DFT results

Task: estimate the r²SCAN+SOC result for LuCsTe₂(11-20) [R-3m] (8.8 Å thick).
Answer: theoretical E_g 2.06 eV

Q: What does HSE06+D3(BJ) give for HfTaTi2Se8 [C2/m]?
A: The theoretical E_g is 0.00 eV.

Task: estimate the r²SCAN+SOC result for Bi₂CuY(101) [P4/nmm] (8.1 Å thick).
Answer: theoretical E_g 0.00 eV

As measured, bulk PtS2 (P-3m1) has a band gap of 0.95 eV.
Task: estimate the HSE result for the (001) surface of PtS₂ (platinum disulfide) [Fd-3m] (7.5 Å thick).
Answer: theoretical E_g 0.59 eV